Simulation summary

TASK run on As on Ga's site with added H near the interface of Al2O3 on cation-terminated In0.5Ga0.5As(001), 0.6 Å into In0.5Ga0.5As from interface 1 (cation-terminated top (001) face of In0.5Ga0.5As, in contact with Al2O3) (remark: one site in one model; shallow levels aren't counted; the passivant doesn't stay bonded at the defect; includes a wider rearrangement of the stack) finished: stable charge state at the VBM of In0.5Ga0.5As = 1 e, equilibrium charge state with EF at the conduction band edge of In0.5Ga0.5As = 0.00 e